Crystal  Method  Remark  Binding energy of the free neutral atom to the sheet (positive if bound) [eV]
an adatom of Sb on free-standing monolayer 2H-WS2  r2SCAN+rVV10  not checked against measurements  0.23
indium adatom on a free-standing trigonal-prismatic (2H) MoS2 monolayer  rev-vdW-DF2  depends on the cell's size; a carrier spreads over the cell; not checked against measurements  1.37
molybdenum adatom on a free-standing trigonal-prismatic (2H) WSe2 monolayer  r2SCAN+rVV10  the same atoms are lower as another defect; not checked against measurements  0.73
molybdenum adatom on a free-standing trigonal-prismatic (2H) MoTe2 monolayer  r2SCAN+rVV10  the same atoms are lower as another defect; not checked against measurements  1.04